{"formula": "tetragonal Mg2NiGa8", "sg": "P4/mmm", "xc": "r²SCAN", "bare plasma frequency ωpl [eV]": 7.28, "rms band velocity at the Fermi level [×10⁵ m/s]": 10.1, "λ × ρ0 [×10⁻¹⁶ Ω m²]": 10.0, "minimum plasma frequency [eV]": 6.52, "ħω_p (max) [eV]": 7.63, "ρ × λ (best axis) [×10⁻¹⁶ Ω m²]": 9.33}
{"formula": "orthorhombic SrY3Se4", "sg": "Cmmm", "xc": "r²SCAN+rVV10", "bare plasma frequency ωpl [eV]": 4.73, "rms band velocity at the Fermi level [×10⁵ m/s]": 7.16, "λ × ρ0 [×10⁻¹⁶ Ω m²]": 16.6, "minimum plasma frequency [eV]": 4.59, "ħω_p (max) [eV]": 4.95, "ρ × λ (best axis) [×10⁻¹⁶ Ω m²]": 15.4}